According to LDA, tetragonal Al3CuRu2 (100) [P4/nmm] (10.6 Å film) (remark: doubtful) has a N(E) within ~0.2 eV of E_F of 0.423 states/eV per atom.

At the HSE06 level, a (100) film of Mn2ZrGe2 (about 8 Å thick (on the ordered crystal's own axes), with Fe for the outermost Mn) shows a N(E) within ~0.2 eV of E_F of 0.441 states/eV per atom, a degree of spin polarisation around E_F of -5.81 % and a largest atomic spin magnetic moment of 3.333 μB.

According to BEEF-vdW, tetragonal CuRhTi6 (100) [I4/mmm] (10.6 Å film) has a N(E) within ~0.2 eV of E_F of 1.302 states/eV per atom.

According to HSEsol, orthorhombic In2NiCa (001) [Cmcm] (3.8 Å film) has a N(E) within ~0.2 eV of E_F of 0.791 states/eV per atom.

At the vdW-DF3-opt2 level, tetragonal In4AuPd [P4/mmm] shows a N(E) within ~0.2 eV of E_F of 0.351 states/eV per atom.

According to r²SCAN+rVV10, hexagonal CuRu (11-20) [P-6m2] (7.8 Å film) (remark: doubtful) has a N(E) within ~0.2 eV of E_F of 1.224 states/eV per atom.

According to HSE06, tetragonal MnPdLaGe2 (100) [I-4m2] (8.5 Å film) has a N(E) within ~0.2 eV of E_F of 0.334 states/eV per atom, a degree of spin polarisation around E_F of 51.60 % and a largest atomic spin magnetic moment of 4.162 μB.

At the r²SCAN level, tetragonal MnNb5 (110) [P4/mmm] (9.0 Å film) shows a N(E) within ~0.2 eV of E_F of 1.045 states/eV per atom.

According to BEEF-vdW, trigonal MoV2CrN4 [P3m1] has a N(E) within ~0.2 eV of E_F of 0.453 states/eV per atom.

According to TM, tetragonal PdSc2Si2 (100) [P4/mbm] (12.6 Å film) has a N(E) within ~0.2 eV of E_F of 0.635 states/eV per atom.

At the HSE06 level, tetragonal ordered TaW0.2Mo0.8 (110) [P4/mmm] (4.5 Å film) shows a N(E) within ~0.2 eV of E_F of 0.911 states/eV per atom.

At the HSE06 level, a (10-10) film of Al3IrNb2 (about 9 Å thick (on the ordered crystal's own axes)) shows a N(E) within ~0.2 eV of E_F of 0.354 states/eV per atom.

According to LDA, a (110) film of Sr5MgIn4 (about 9 Å thick, with Hg for the outermost In) (remark: doubtful) has a N(E) within ~0.2 eV of E_F of 0.731 states/eV per atom.

According to TASK, the (100) surface of ScAu3 [Pmmn] (7.2 Å film) has a N(E) within ~0.2 eV of E_F of 0.304 states/eV per atom.

At the BLYP level, orthorhombic YAsO [Imm2] shows a N(E) within ~0.2 eV of E_F of 0.177 states/eV per atom.

According to PBEsol, the (100) surface of V8N [P42/mnm] (12.9 Å film) has a N(E) within ~0.2 eV of E_F of 1.085 states/eV per atom.

At the HSE06 level, trigonal Pd2HfP2 (11-20) [P-3m1] (5.8 Å film) shows a N(E) within ~0.2 eV of E_F of 0.263 states/eV per atom.

At the PBEsol level, a (010) film of Ga3PtRu2 (about 13 Å thick ({110} on the underlying cubic axes), with Fe for the outermost Ru) (remark: doubtful) shows a N(E) within ~0.2 eV of E_F of 0.606 states/eV per atom.

At the mBEEF level, hexagonal Sn2Al3FeY3 (10-10) [P-62m] (12.4 Å film) shows a N(E) within ~0.2 eV of E_F of 0.496 states/eV per atom.

At the r²SCAN+SOC level, tetragonal Ag2Ca3 (100) [P4/mbm] (12.0 Å film) shows a N(E) within ~0.2 eV of E_F of 0.648 states/eV per atom.

According to HSE03, the (10-10) surface of ZrRh3Zn2 [P-3m1] (11.3 Å film) has a N(E) within ~0.2 eV of E_F of 0.333 states/eV per atom.

At the PBEsol level, orthorhombic Ga4PdLa (110) [Cmcm] (8.3 Å film) (remark: doubtful) shows a N(E) within ~0.2 eV of E_F of 0.533 states/eV per atom.

According to r²SCAN+D3(BJ)-ATM, tetragonal Zn3Zr2 (100) [P4/mbm] (6.5 Å film) has a N(E) within ~0.2 eV of E_F of 0.588 states/eV per atom.

At the mBEEF level, trigonal ULi2N2 [P-3m1] shows a N(E) within ~0.2 eV of E_F of 0.699 states/eV per atom, a degree of spin polarisation around E_F of 99.82 % and a largest atomic spin magnetic moment of 1.980 μB.